Crystal; System; Theory; Remark; Molecular adsorption energy (negative if bound) [eV]
amorphous SiO2 with 4.1 OH per nm²; "bis(2,4-dimethylpentadienyl)ruthenium adsorbed on a full inhibitor layer of bis(dimethylamino)dimethylsilane (bound by SiMe2(NMe2)2 + H* → SiC4H12N* + C2H7N; 2.1 per nm²), less one molecule per cell,, 1.45 nm² cell"; r2SCAN+rVV10; "not checked against measurements; one patch of a glass that a learned potential made; the reference layer relaxed to a lower form; the slab has a lower form"; -0.78
clean (0001) facet of Ru; butanethiol adsorbed, 1.01 nm² surface unit cell; optB88-vdW//r2SCAN+rVV10; not checked against measurements; -1.71
β-Si3N4(0001) surface terminated with 6.0 OH nm⁻² and 6.0 NH nm⁻²; MoCl5 adsorbed, 1.50 nm² surface unit cell; HSE06-D3(BJ)//r2SCAN+rVV10; "not checked against measurements; includes a surface proton's move; the slab has a lower form"; -1.76